DFT results

crystal; symmetry; case; method; remark; result
MgNb2Si2; P4/mbm, no. 127; constrained to the MgMo2Si2 lattice; r2SCAN meta-GGA; -; D(E) averaged from about 0.2 eV below to about 0.2 eV above E_F 0.608 states/eV per atom
Cu2AgZn; Pm, no. 6; -; r2SCAN meta-GGA; -; "D(E) averaged from about 0.2 eV below to about 0.2 eV above E_F 0.246 states/eV per atom; G_Hill 38.84 GPa; Young's modulus (Voigt–Reuss–Hill average) 106.0 GPa; directionally averaged bare plasma frequency 8.014 eV; directionally averaged resistivity–mean free path product 9.222 10⁻¹⁶ Ω m²; Poisson's ratio ν_H in the Hill approximation 0.364"
CaLa2Ga3; P4/mmm, no. 123; -; r2SCAN+SOC; -; D(E) averaged from about 0.2 eV below to about 0.2 eV above E_F 0.679 states/eV per atom
Y4N3; I4/mmm; -; GGA-PBEsol; -; D(E) averaged from about 0.2 eV below to about 0.2 eV above E_F 0.347 states/eV per atom
MgPt5; Cmmm, no. 65; under uniaxial strain of +1.5% in the [100] direction, other dimensions fixed; r2SCAN meta-GGA; -; D(E) averaged from about 0.2 eV below to about 0.2 eV above E_F 0.749 states/eV per atom
PdAuAgIn; I-4m2, no. 119; -; HSE06 hybrid DFT; -; "D(E) averaged from about 0.2 eV below to about 0.2 eV above E_F 0.302 states/eV per atom; mean Fermi speed 12.18 10⁵ m/s"
YPd4Ag; F-43m, no. 216; -; WC; -; D(E) averaged from about 0.2 eV below to about 0.2 eV above E_F 0.784 states/eV per atom
CrPt2; Immm, no. 71; -; SG4; "not the ground state; doubtful"; "D(E) averaged from about 0.2 eV below to about 0.2 eV above E_F 0.857 states/eV per atom; mean Fermi speed 3.681 10⁵ m/s; G_Hill 155.0 GPa; Young's modulus (Voigt–Reuss–Hill average) 396.5 GPa; Poisson's ratio ν_H in the Hill approximation 0.279; polycrystalline longitudinal elastic wave velocity v_l 5.318 km/s"